Simulation summary

formula; symmetry; case; theory; remark; result
intermetallic RuFeCu4; Pmmm; -; SevenNet-0 (machine-learned potential); -; ΔHf 0.21 eV/atom
Be2Cd2SeTe3; P3m1; -; SevenNet-l3i5 (machine-learned potential); -; V/N 28.0 Å^3/atom
TiSn2NbTe8 (titanium tin niobium telluride); P3m1; -; DFT-r2SCAN; doubtful: it includes the strain energy of another functional's geometry; ΔHf -0.35 eV/atom
C10H10Cl6IN2P; C2/m; -; HSE06+D3(BJ); -; effective mass of electrons 1.13 m_e
LiAgCrO4 (lithium silver chromium oxide); I-4; +1.2% uniaxial deformation along [001]; DFT-r2SCAN; -; computed minimum vertical band gap 1.812 eV
Al7N2P2As3; Cm; -; GFN1-xTB (tight binding); -; V/N 18.3 Å^3/atom
Ta3Nb2Rh; P4/mmm; +0.75% biaxial strain in the (001) plane; MACE-MPA-0 (machine-learned potential); -; "elastic strain energy 2.196 meV/atom; direction-averaged in-plane stress σip (positive for tension) 2.643 GPa"
intermetallic Sc4ZrFe5; P4/mmm; under 6 GPa; DFT-PBEsol; -; "second-order elastic constant C33 248.1 GPa; second-order elastic constant C44 49.72 GPa; maximum local spin moment 0.891 Bohr magnetons; VRH Poisson's ratio 0.325; aggregate compressional wave velocity VP 5.973 km s⁻¹; S-wave velocity of the polycrystalline material 3.038 km s⁻¹"
titanite-type CaGe2O5; C2/c; +1.2% (100) biaxial strain; DFT-HSE06; -; computed energy gap 4.33 eV
Mg2Ge2P3As; Pm; -; DFT-r2SCAN; -; "d_min(Ge–first shell) 2.223 angstrom; distance from Ge to its farthest first-shell neighbor 2.581 angstrom"
LaScAl2O6 (lanthanum scandium aluminum oxide); P4/mmm; -; DFT (LDA); -; computed energy gap 1.95 eV
CrFe5Al2; I4/mmm; -2.4% uniaxial strain along [001]; DFT-PBEsol; -; "density of states within about 0.2 eV of the Fermi energy 0.866 states/eV per atom; spin polarisation near the Fermi level 40.31 %; maximum local spin moment 2.240 Bohr magnetons; spin-orbit-induced magnetic anisotropy energy (positive for an easy axis) -0.008 meV/atom; Ku -0.118 MJ/m³; orbital moment of the most magnetic element 0.020 Bohr magnetons"
Mn6ZnSnN2 (manganese zinc tin nitride); P4/mmm; -; MS1; -; "density of states within about 0.2 eV of the Fermi energy 0.532 states/eV per atom; spin polarisation near the Fermi level -33.56 %; maximum local spin moment 3.292 Bohr magnetons"
Cr2PtCu; P4/mmm; -; DFT-PBEsol; -; "lattice constant a 3.603 angstrom; unit cell dimension c 3.898 angstrom; density ρ 11.90 g/cm³; ⟨dNN⟩ 2.548 angstrom"
Co3PdGe4; C2/m; -; DFT-PBEsol; -; lowest ω_opt(Γ) (< 0 if imaginary) 65.06 cm^-1
Ti3Te (titanium telluride); Pm-3n; -; PET-MAD-S 1.6 (machine-learned potential); -; "aggregate compressional wave velocity VP 5.432 km s⁻¹; S-wave velocity of the polycrystalline material 2.905 km s⁻¹; θD from elastic constants 373.9 K"